At the DFT-r2SCAN level, TeSO4 (Cc) shows a C46 of -9.3 GPa.
At the DFT-r2SCAN level, rhombohedral Fe₃V₂Ge₂ (R3m) (remark: without LO-TO splitting) shows a highest Γ-point phonon frequency of 330 1/cm.
According to DFT-r2SCAN, cubic CoMnTiSi (F-43m) (remark: signs depend on the cell's orientation) has a piezoelectric coefficient d14 of -4.7 pC/N.
According to DFT-HSE06, Co(VO)2(PO4)2·4H2O (P-1) has an ion-clamped dielectric constant of 2.81, an optical refractive index of 1.68, a n_max − n_min of 0.011, a sub-bandgap reflectance of 0.064 and an electronic polarisability of 23.5 Å³ per formula unit.
According to r²SCAN and HSE06, monoclinic Pt₂CuCa₇O₁₂ (C2) has a maximum longitudinal piezoelectric stress coefficient of 0.49 C/m², a maximum d33 over all directions of 3.1 pC/N, a highest piezoelectric d constant for shear deformation of 4.3 pC/N, a magnitude of the hydrostatic piezoelectric strain constant of 2.4 pC/N, a longitudinal g_max of 25.1 mV m/N and a max. thickness-mode k² of 1.0 %.
According to DFT-r2SCAN, orthorhombic potassium aurate(III) (KAuO₂) (Pmmm) (300 K) has a frequency at which the normalised accumulated lattice thermal conductivity for 100 nm crystallites reaches 50% of 100 1/cm and a frequency at which the normalised accumulated lattice thermal conductivity for 100 nm crystallites reaches 90% of 245 1/cm.
According to r²SCAN+rVV10, 4H-stannic sulfide (300 K) has a κL ∥ a (within one 100 nm grain) of 9.4 W/m-K, a κL along b in a single 100 nm grain of 9.4 W/m-K and an intragrain lattice thermal conductivity along c for a grain size of 100 nm of 0.87 W/m-K.
According to r²SCAN and r²SCAN+rVV10, triclinic InSe₃ (P1) (remark: signs depend on the cell's orientation) has a linear electro-optic coefficient r53 of 1.01 pm/V, a linear electro-optic coefficient r41 of 0.86 pm/V, a linear electro-optic coefficient r31 of 0.75 pm/V, a linear electro-optic coefficient r61 of -0.72 pm/V, a linear electro-optic coefficient r12 of 0.38 pm/V and a linear electro-optic coefficient r52 of 0.26 pm/V.